DFT results

Compound  Case  Theory  Remark  Change in formation energy at +2% biaxial strain in the (001) plane in the most favourable orientation (charge -1, Fermi level at the valence band top) [meV]
rock-salt MgO  substitutional Ga impurity at the Mg site adjacent to a substitutional Sc impurity at the Mg site, most favourable atomic arrangement for each defect charge  hybrid DFT (HSE06)  the supercell may bias an open shell's anisotropy; a charge isn't stable at this strain; not checked against measurements  -593